First-principles data

ScHf3C4 (P2/c) was studied in DFT (r2SCAN), where its width of hyperbolic range equals 0.00 eV and its mean interband ε2 from 800 to 2500 nm equals 24.